First-principles data

* orthorhombic TaRuP (space group Pnma, no. 62), relaxed using the r2SCAN functional, b the shortest axis and c the longest: r²SCAN + SOC + Boltzmann transport with a constant mean free path (remark: not checked against measurements) transverse orbital magnetoresistance Δρ/ρ (averaged over three axes, with field times mean free path at 100 T nm) 1.6 %, transverse orbital magnetoresistance Δρ/ρ (averaged over three axes, with field times mean free path at 1000 T nm) 60 %, longitudinal orbital magnetoresistance Δρ/ρ (averaged over three axes, with field times mean free path at 100 T nm) 0.35 %, longitudinal orbital magnetoresistance Δρ/ρ (averaged over three axes, with field times mean free path at 1000 T nm) 8.9 %